DFT results

formula & system & functional & remark & result \\
\hline
interstitial O$_{2}$ molecule in a-InGaZnO of composition In:Ga:Zn = 2:1:2 & adjacent to a void, where the 0 charge state is a spin-triplet O$_{2}$ molecule with one O coordinated to no cation and the other to Zn at 2.32 Å, Fermi energy at the conduction band edge, with respect to gaseous O$_{2}$ & HISS & a learned potential made the glass; not checked against measurements, and a related check on crystals missed; without dispersion; one site in one model; includes a lasting rearrangement of the glass & E^f (q = -1) 0.30 eV \\
PH on Al-terminated RuAl(100) & - & optB88-vdW//rev-vdW-DF2 & the same calculation in rev-vdW-DF2 missed its lab check & formation energy (reference species: PH$_{3}$(g), H$_{2}$(g)) -0.76 eV \\
interstitial O atom in the vicinity of the a-HfO$_{2}$/a-InGaZnO$_{4}$ interface & 0.5 Å into the amorphous HfO2 from interface 1, bonded to 1 O + 1 Zn at charge +2, bonded to 1 Hf + 1 In + 1 Zn at charge -2, Fermi level at the VBM of amorphous InGaZnO4, against O2 molecules & r²SCAN & one site in one model; includes a wider rearrangement of the stack; the defect moves or rebonds away from this site; not converged with the cell's size; its depth differs with its charge; not checked against measurements & defect formation energy E$_{f}$ for q = -2 2.52 eV \\
substitutional N at the O site in amorphous InGaZnO$_{4}$ quenched at 3 K/ps & on the oxygen site formerly bound to gallium at 1.85 Å, zinc at 1.97 and 2.14 Å and indium at 2.21 Å, Fermi energy at the conduction band edge, with respect to ½N$_{2}$ and ½O$_{2}$ & r²SCAN & a learned potential made the glass; not checked against measurements, and a related check on crystals missed; one site in one model & E^f (q = -1) 3.92 eV \\